First-principles data

BaZnO₂ [#152]
functional: r²SCAN
low-frequency dielectric constant: 13.6

Ca5FeO6 [C2/m]
functional: r2SCAN+U and HSE06
low-frequency dielectric constant: 16.1

ZnGa2GeN4 [I-42m]
functional: r²SCAN
low-frequency dielectric constant: 10.0

Sr₄MoO₆ [#15]
functional: r2SCAN+U and HSE06
low-frequency dielectric constant: 16.7